GeS2Sn in P2_1/m by r2SCAN+rVV10 -> effective hole mass for density of states calculations 0.81 m_0, effective density of states in the valence band at 300 K 1.8e+19 cm^-3, energy offset between the first and second valence bands 0.46 eV
Li5TiP3 in C2/c by r2SCAN shifted to the HSE06 gap -> long-wavelength refractive index 2.90, ion-clamped dielectric constant 8.38, refractive index at a wavelength of 589 nm 3.62, optical birefringence (λ → ∞) 0.047, birefringence Δn at 589 nm 0.149, lowest photon energy with direct absorption coefficient α_dir ≥ 1 μm⁻¹ 1.53 eV
NbO6Sr2Ta in Fm-3m by r2SCAN meta-GGA -> 5d-projected electron count per Ta site in the occupied bands 2.8, band center ε_5d − E_F of occupied Ta states -6.28 eV, 4d-projected electron count per Nb site in the occupied bands 3.1, band center ε_4d − E_F of occupied Nb states -5.33 eV, 2p-projected electron count per O site in the occupied bands 5.0, band center ε_2p − E_F of occupied O states -6.50 eV
Ca2CdPSb in Cmc2_1 by r2SCAN+rVV10 -> 4d-projected electron count per Cd site in the occupied bands 10, normalized first moment of the occupied Cd 4d projected density of states about the VBM -9.30 eV, 5s-projected electron count per Sb site in the occupied bands 1.8, normalized first moment of the occupied Sb 5s projected density of states about the VBM -9.25 eV, 5p-projected electron count per Sb site in the occupied bands 4.8, normalized first moment of the occupied Sb 5p projected density of states about the VBM -2.15 eV
NbRhGa2 in P4/mmm by r2SCAN meta-GGA -> mean Bader basin volume V_Bader of Nb 16.1 Å³, mean Bader basin volume V_Bader of Rh 16.7 Å³, mean Bader basin volume V_Bader of Ga 13.4 Å³
BiO8Sc2W in Cmmm by r2SCAN meta-GGA -> minimum tungsten–oxygen bond distance d_min 1.92 Å, minimum scandium–oxygen bond distance d_min 2.08 Å, minimum bismuth–oxygen bond distance d_min 2.13 Å
LaPt4In in Cmmm by r2SCAN meta-GGA -> La 5d PDOS at E_F (states/eV/La atom) 0.32, La 4f PDOS at E_F (states/eV/La atom) 0.037, Pt 5d PDOS at E_F (states/eV/Pt atom) 0.23, In 5s PDOS at E_F (states/eV/In atom) 0.066, In 5p PDOS at E_F (states/eV/In atom) 0.23
CuNiO6Pu in P4_2nm by HSE06 hybrid DFT -> size of the largest magnetic moment inside any nickel atomic sphere 1.56 μB, size of the largest magnetic moment inside any plutonium atomic sphere 1.53 μB, size of the largest magnetic moment inside any copper atomic sphere 1.04 μB, size of the largest magnetic moment inside any oxygen atomic sphere 0.25 μB
CuGe4Pd3Y2 in P-4m2 by r2SCAN meta-GGA -> Y 4d PDOS at E_F (states/eV/Y atom) 0.56, Pd 4d PDOS at E_F (states/eV/Pd atom) 0.23, Cu 3d PDOS at E_F (states/eV/Cu atom) 0.14, Ge 4s PDOS at E_F (states/eV/Ge atom) 0.056, Ge 4p PDOS at E_F (states/eV/Ge atom) 0.37
Ca2Ir2MgSn3 in Cm by r2SCAN meta-GGA -> E_f -0.61 eV/atom
CaCsCuF6 in Imma by r2SCAN meta-GGA -> principal EFG component V_zz at the Cs site 2.07 ×10²¹ V/m², asymmetry parameter of the electric field gradient at Cs 0.90, absolute value of eQV_zz/h at the cesium nucleus 0.172 MHz, frequency of the uppermost Cs NQR line 0.034 MHz, principal EFG component V_zz at the Ca site 4.39 ×10²¹ V/m², asymmetry parameter of the electric field gradient at Ca 0.71
C4H12N2S2Zn in C2/c by r2SCAN+rVV10 -> mean net atomic charge of N from Bader analysis -1.17 e, mean net atomic charge of H from Bader analysis 0.16 e, mean net atomic charge of Zn from Bader analysis 1.02 e, mean net atomic charge of C from Bader analysis 0.14 e, mean net atomic charge of S from Bader analysis -0.55 e
La2MoO4(SeO3)2 in P-1 by r2SCAN meta-GGA -> principal EFG component V_zz at the Mo site 5.59 ×10²¹ V/m², asymmetry parameter of the electric field gradient at Mo 0.70, absolute value of eQV_zz/h at the molybdenum nucleus 2.97 MHz, frequency of the uppermost Mo NQR line 0.827 MHz
La2RuRh3P4 in P-4m2 by r2SCAN meta-GGA -> mean interband ε″ (800–2500 nm) 25
AcAlNpO6 in P312 by r2SCAN meta-GGA -> minimum aluminum–oxygen bond distance d_min 1.93 Å, minimum neptunium–oxygen bond distance d_min 2.06 Å, minimum actinium–oxygen bond distance d_min 2.54 Å
Ba3Pt4In7 in C2/m by r2SCAN meta-GGA -> product of resistivity and electron mean free path along the least favourable axis 42.7 ×10⁻¹⁶ Ω m²